r²SCAN gives B2La3N3Ni2 [I4/mmm, no. 139] a r2SCAN work of adhesion to Ru(0001) of 1.76 J m⁻² and a r2SCAN wetting ratio with Ru(0001) of 0.313.